{"compound": "near-interfacial (V_O + 2 H) defect in the a-Al2O3/bixbyite In2O3(001) heterostructure", "system": "0.0 Å into the bixbyite In2O3 from interface 1", "method": "TASK", "remark": "one site in one model; one charge is only metastable; the passivant doesn't stay bonded at the defect; its depth differs with its charge; the same calculation in HSE06 missed its lab check", "E(+3/+2) − EV in bixbyite In2O3 [eV]": -1.04}